crystal  case  functional  remark  bulk energy change from the unstrained monoclinic (P21/c) phase to the parent crystal at the slab's strain [meV per cation]
vacuum-separated HfO$_{2}$ (112) slab containing 8 cation planes and constructed from the tetragonal structure (space group P42/nmc)  indexed on a 3.6 × 3.6 × 5.2 Å cell, at +1.5% biaxial strain, bare  PBEsol on r²SCAN+rVV10 geometries  not checked against measurements  147.5